With PET-OMAD-S (machine-learned potential), we obtain for AgCuAl [I4mm] a minimum optical phonon frequency ω$_{min}$ at the Γ point (imaginary modes negative) of 144.9 cm^-1.

Calculations on ordered GaSe$_{0.25}$S$_{0.75}$ [P3m1] ((0001) in-plane biaxial strain of +0.75%) with PBE+D3(BJ) yield an average volume per atom of 22.7 Å^3/atom.

With PBE, we obtain for BaCeO2F2 [R3m] a lattice parameter along the a axis of 4.107 Å, a lattice parameter c of 20.86 Å, a calculated density of 5.680 g/cc, a mean distance to the closest neighbouring atom of 2.356 Å, a minimum distance from O to its nearest neighbors of 2.059 Å and a distance from O to its farthest first-shell neighbor of 2.916 Å.

Calculations on VNbO$_4$ [Pmma] (uniaxial [010] strain of +3%, laterally clamped) with LDA yield a density of electronic states g(E) within roughly 0.4 eV on either side of the Fermi level of 0.452 states/eV per atom, a near-E$_F$ spin polarization of 42.49 % and a maximum local spin moment of 1.417 Bohr magnetons.

With PBE0@PBE, we obtain for CdHgZn$_2$S$_4$ [Cm] (at p = 3 GPa) a calculated lowest direct bandgap of 2.643 eV.

Calculations on CdZnGe$_2$O$_6$ [R3] with PBEsol (remark: doubtful) yield a direction-averaged hole mass m$_h$ (harmonic mean) of 2.395 m0.

Calculations on Pb$_2$YBiO$_6$ [P4/mmm] with SevenNet-0 (machine-learned potential) yield a minimum optical phonon frequency ω$_{min}$ at the Γ point (imaginary modes negative) of -158.7 cm^-1.

Calculations on CoPt3Ni2 [C2/m] with SevenNet-l3i5 (machine-learned potential) (remark: without LO-TO splitting) yield a top zone-centre optical mode of 262 cm^-1.

Calculations on Hf2ZrTiO8 [Cm] (-1.5% uniaxial strain along [001]) with PBEsol yield a lattice parameter along the a axis of 11.11 Å, a unit-cell edge length b of 3.942 Å, a lattice parameter c of 7.730 Å, a calculated density of 6.531 g/cc, a mean distance to the closest neighbouring atom of 1.990 Å and a minimum distance from Ti to its nearest neighbors of 1.901 Å.

Calculations on PbCd$_2$ZnSe$_4$ [P3m1] (at p = 4.5 GPa) with PBE yield an average volume per atom of 27.7 Å^3/atom.

With PBEsol, we obtain for PtNi$_3$Si$_8$ [Cmmm] a calculated density of 5.971 g/cc, a mean distance to the closest neighbouring atom of 2.349 Å, a lattice parameter along the a axis of 7.719 Å, a unit-cell edge length b of 11.12 Å, a lattice parameter c of 3.860 Å and an average nearest-neighbor distance at the 8-coordinate Pt site of 2.458 Å.

With LDA, we obtain for a two-dimensional crystal of SnMgO$_2$ (remark: doubtful) an E$_{vac}$ − E$_{VBM}$ of 5.46 eV.